With HSE06 hybrid DFT, we obtain for carbon diselenide (space group Pa-3, no. 205) (under 4 GPa pressure) (remark: doubtful: it includes the strain energy of another functional's geometry) an enthalpy relative to the P42/mnm structure of -16.13 meV/atom.